Cs$_2$CaCdBi$_2$ (space group P-4m2) by r2SCAN50 => computed smallest direct gap 2.654 eV
Cs$_3$RbCu$_2$P$_2$ (space group Pm) by DD-r2SCANH => computed smallest direct gap 2.018 eV
Si$_3$Ge$_2$Sn (space group P3m1), -0.8% [0001] uniaxial strain by HSE => computed smallest direct gap 0.580 eV, energy relative to the unstrained cell 0.732 meV/atom, uniaxial stress, positive in tension -1.301 GPa
As$_4$O$_2$S$_2$TeSe (space group Cm) by rVV10 => computed smallest direct gap 0.979 eV
InAl$_5$As$_3$Sb$_3$ (space group P3m1), -1% (11-20) biaxial strain by TASK => computed smallest direct gap 1.555 eV
Cs$_2$Na$_2$CdP$_2$ (space group R-3m) by DD-r2SCANH => computed smallest direct gap 1.984 eV
TiBr$_2$ (space group R3m), at the lattice parameters of TiCl$_2$ by optB88-vdW => computed smallest direct gap 1.106 eV
Sn$_2$Pt$_2$S$_6$TeSe (space group Cm) by r²SCAN => computed smallest direct gap 1.316 eV
In4Ga3As7 (space group R3m) by HSE => computed smallest direct gap 0.442 eV
BeGaAlTe$_4$ (space group I-4), +1.6% (001) biaxial strain, out-of-plane dimension fixed by HSE => computed smallest direct gap 2.506 eV, energy relative to the unstrained cell 3.850 meV/atom, mean in-plane stress, positive in tension 1.286 GPa
BeZnGe$_2$As$_4$ (space group I-4), +0.5% [110] uniaxial strain by MN12-SX => computed smallest direct gap 1.204 eV
Cs$_2$Na$_2$ZrS$_3$Se (space group P1) by GGA-PBEsol => computed smallest direct gap 3.110 eV
Mg$_3$BN$_3$ (space group P4/mmm), -1.5% (001) biaxial strain by r2SCAN0 => computed smallest direct gap 2.702 eV, energy relative to the unstrained cell 5.078 meV/atom, mean in-plane stress, positive in tension -5.068 GPa
NaCdPO$_4$ (space group I-4), +3% (100) biaxial strain, out-of-plane dimension fixed by DFT-LDA => computed smallest direct gap 3.517 eV
Y$_2$CN$_2$O$_2$ (space group P-3m1), +3% (0001) biaxial strain by HSE => computed smallest direct gap 4.935 eV
K$_2$MgTe$_2$ (space group Ibam) by HSE => computed smallest direct gap 3.324 eV